DFT results

melilite-type Sr₂ZnSi₂O₇, (110) facet, top layer Sr, then 2 O, from the bulk band edges | HSE06 | VBM depth below vacuum: 6.1 eV
tetragonal PbTiO3 (space group P4mm), (100) surface, ending in TiO2 over PbO, from the bulk band edges | r²SCAN | VBM depth below vacuum: 5.5 eV; vs experiment: PbTiO3 (P4mm): ionisation energy = 6.9 eV (valence band maximum relative to vacuum)
BiScTeO6 (space group P-31c), (10-12) surface, ending in O over O and O, from the bulk band edges | r²SCAN | VBM depth below vacuum: 6.7 eV
C₈H₆Br₂CdN₄ (space group #63), (110) facet, top layer 2 Br (out of CNBr₂), then Cd, from the bulk band edges | HSE06 | VBM depth below vacuum: 8.1 eV
B1 AlN, (100) facet, top layer AlN, then AlN, from the bulk band edges | r²SCAN | VBM depth below vacuum: 4.8 eV; vs experiment: AlN (P63mc): ionisation energy = 9.5 eV (air-exposed epitaxial film, unchanged after sputter and anneal, synchrotron ARUPS)
ScTaO₄ (space group #30), (010) facet, top layer O, then O and ScTa, from the bulk band edges | HSE06 | VBM depth below vacuum: 9.8 eV
MgAlO(PO₄) (space group #14), (100) facet, top layer Mg, then O, from the bulk band edges | r²SCAN | VBM depth below vacuum: 7.5 eV
RbLi₆(BO₃)₂F (space group #62), (031) facet, top layer 2 Li, then Rb, from the bulk band edges | r²SCAN | VBM depth below vacuum: 5.0 eV